First-principles data

We ran PBEsol on MoRu$_4$Al$_3$ in Cmmm, orthorhombic (Cmmm chemical order, 33% hetero-pairs) (remark: doubtful: it relaxed to a cell whose proportions differ from the given one's by over 8%) and found that its near-Fermi-level density of states (DOS, window half-width ≈ 0.4 eV) is 0.466 states/eV per atom and its energy difference ΔE with respect to the I4/mmm ordered configuration is 7.849 meV per atom.

When NbSn$_4$S$_6$Se$_4$ in P3m1, trigonal is calculated with BEEF-vdW, the near-Fermi-level density of states (DOS, window half-width ≈ 0.4 eV) is 0.223 states/eV per atom.

We ran LDA on CaZn in Pm$\bar{3}$m, cubic and found that its near-Fermi-level density of states (DOS, window half-width ≈ 0.4 eV) is 0.698 states/eV per atom.

When violarite (FeNi2S4) in Fd-3m is calculated with optB86b-vdW, the near-Fermi-level density of states (DOS, window half-width ≈ 0.4 eV) is 0.593 states/eV per atom.